Simulation summary

| crystal | space group | system | method | ionization energy [eV] |
|---|---|---|---|---|
| Cd6S5Te | C2 | (100) surface, 18.9 Å film | DFT (r2SCAN) | 5.93 |